{"formula": "a free-standing (101) film of 5 cation layers cut from tetragonal (P42/nmc) ZrO2", "case": "indexed on a 3.6 × 3.6 × 5.2 Å cell, with 1 × (O replaced by 2 Cl) on each face per 45 Å² cell", "xc": "r²SCAN+rVV10", "remark": "not checked against measurements", "mean surface M–(μ_4-O) bond distance [Å]": 2.18, "⟨q_Bader⟩ of surface O_4c [e]": -1.32}
{"formula": "vacuum-separated HfO2 (001) slab containing 6 cation planes and constructed from the non-centrosymmetric orthorhombic structure (space group Pca2_1)", "case": "P along c, 1 F⁻ added to the P+ surface and 1 H⁺ to the P− surface per 26 Å²", "xc": "r²SCAN+rVV10", "remark": "not checked against measurements", "mean bond length of oxygen with 4 cation neighbours on the positively polarised face [Å]": 2.18, "average net atomic charge (Bader) of oxygen with 4 cation neighbors at the polarization's positive face [e]": -1.34}